Simulation summary

substitutional nitrogen impurity (N_O) in amorphous InGaZnO4 prepared by melt quenching at 270 K/ps, parent site O, CN = 3: Ga (1.82 Å), In (2.13 Å), In (2.18 Å) by hybrid DFT (HSE06) (remark: a learned potential made the glass; not checked against measurements, and a related check on crystals missed; one site in one model) => energy of reaction of ½N2 with the oxygen vacancy of charge 0 to give a filled site of charge -1 (Fermi level at the bottom of the conduction band, negative if energetically favourable) 0.92 eV, energy of reaction of ½N2 with the oxygen vacancy of charge +2 to give a filled site of charge -1 (Fermi level at the bottom of the conduction band, negative if energetically favourable) 0.61 eV